Simulation summary

We ran transition-state theory on rev-vdW-DF2//r2SCAN+rVV10 (no better than guessing on published processes) on the initial uptake of bis(ethylcyclopentadienyl)ruthenium after the inhibitor bis(dimethylamino)dimethylsilane (100 Pa; a full layer wherever it stays) on bare TiN(100) versus amorphous Si3N4 with 4.3 NH2 and 4.3 NH per nm² (precursor at 10 Pa) (remark: this method missed its lab check on sticking probabilities; first steps on ideal surfaces, not a film's selectivity; one patch of a glass that a learned potential made; the limits are for a further step that takes 1 s or no time; the slab has a lower form; this approach missed its lab check on selectivity; uptake on Si3N4 is rough; uptake on TiN(100) is rough) and found that its lower bound of log10 of the TiN(100)-to-Si3N4 uptake-rate ratio at 150 °C is 14.8, its lower bound of log10 of the TiN(100)-to-Si3N4 uptake-rate ratio at 250 °C is 12.1, its lower bound of log10 of the TiN(100)-to-Si3N4 uptake-rate ratio at 350 °C is 10.2, its upper bound of the log10 uptake-rate ratio of TiN(100) to Si3N4 at 150 °C is 18.7, its upper bound of the log10 uptake-rate ratio of TiN(100) to Si3N4 at 250 °C is 15.2 and its upper bound of the log10 uptake-rate ratio of TiN(100) to Si3N4 at 350 °C is 12.9.